Simulation summary

Formula, Symmetry, Case, Theory, Result
CdCl2, R-3m, under biaxial strain of -0.75% in the (0001) plane, rev-vdW-DF2, lowest optical phonon at the zone centre (negative if imaginary) 127.9 cm⁻¹
cubic perovskite CsCdF3, Pm-3m, +3% biaxial strain in the (111) plane, DFT (PBE), lowest optical phonon at the zone centre (negative if imaginary) 59.90 cm⁻¹; mean electronic relative permittivity 2.595; long-wavelength refractive index (mean over directions) 1.611; birefringence (extraordinary less ordinary index) -0.005
Co2Ni2SiGe3, Pm, -, PET-OMat-S (machine-learned potential), lowest optical phonon at the zone centre (negative if imaginary) 114.9 cm⁻¹
WMoN2, Cc, -, SevenNet-0 (machine-learned potential), lowest optical phonon at the zone centre (negative if imaginary) 54.78 cm⁻¹
ZrS2, -, "nanosheet, isotropic in-plane strain of -1.5%", SevenNet-l3i5 (machine-learned potential), lowest optical phonon at the zone centre (negative if imaginary) 168.3 cm⁻¹
CdZn2SSe2, P3m1, -, DFT (r2SCAN), lowest optical phonon at the zone centre (negative if imaginary) 42.02 cm⁻¹; mean electronic relative permittivity 6.126; long-wavelength refractive index (mean over directions) 2.475
BiSbSe3, -, sheet, rev-vdW-DF2, lowest optical phonon at the zone centre (negative if imaginary) 44.93 cm⁻¹
Hg4SSe2Te, P3m1, -, Stillinger-Weber (force field), lowest optical phonon at the zone centre (negative if imaginary) 16.14 cm⁻¹
CdZnF4, Cmmm, at a pressure of 12 GPa, PET-MAD-S 1.6+D3(BJ) (machine-learned potential), lowest optical phonon at the zone centre (negative if imaginary) -113.2 cm⁻¹
Ti4CN3, Pm-3m, at a pressure of 7.5 GPa, DFT (r2SCAN), lowest optical phonon at the zone centre (negative if imaginary) 286.1 cm⁻¹
HfW2N3, P-3m1, -, PET-OMAD-S (machine-learned potential), lowest optical phonon at the zone centre (negative if imaginary) 108.7 cm⁻¹
Ga5Al3P4As4, Cm, -, DFT (PBEsol), lowest optical phonon at the zone centre (negative if imaginary) 63.18 cm⁻¹